First-principles data

LDA gives Rb2PoCl6 (space group I4/m) (remark: doubtful) a harmonic average of the effective mass of holes over crystal directions of 2.646 m_0.
PBEsol gives AgO4PZn (space group I-4) (remark: doubtful) a harmonic average of the effective mass of holes over crystal directions of 3.980 m_0.
SOGGA11 gives S2Se3TeZr3 (space group P1) a harmonic average of the effective mass of holes over crystal directions of 0.270 m_0.
SCAN gives CdCl6SbTl (space group P312) a harmonic average of the effective mass of holes over crystal directions of 1.790 m_0.